SrPd$_{6}$Ag$_{6}$ (space group Immm)
functional: DFT-r2SCAN
states at the Fermi level: 0.33 per eV per atom

Ti$_{2}$Ni$_{9}$Pt (space group P4/mmm)
functional: DFT-r2SCAN
resistivity times mean free path along worst axis: 36.8 ×10⁻¹⁶ Ω m²
spin polarisation of current: 14 %

Zn2Al (space group P-3m1)
functional: DFT-r2SCAN
reflectance (450 nm): 84 %
reflectance (550 nm): 81 %
reflectance (633 nm): 83 %
reflectance (650 nm): 84 %

Ba2Pd8As (space group Amm2)
functional: DFT-r2SCAN
shear modulus: 34.7 GPa
Young's modulus: 93.4 GPa
Poisson ratio: 0.35
density: 9.10 g/cm³
hydrostatic bulk modulus: 101 GPa
universal anisotropy index: 0.38